Calculated properties

PBE predicts that orthorhombic PtPdSi in Amm2, #38 has a formation enthalpy of -0.62 eV per atom. r2SCAN predicts that a neutral V_C center (site 3 of 3) in trigonal ZrTa₅C₆ in P3̄m1, #164 (36-atom cell) has a mean outward relaxation of the nearest neighbours around the defect of 0.109 Å and a displacement d_max of the most displaced host atom of 0.123 Å.